First-principles data

[r2SCAN] TlPb2Nb3O10 [C2/m]: theoretical density = 7.71 g/cm^3, formation energy with respect to competing phases = 8 meV per atom, energy of cohesion = 5.82 eV per atom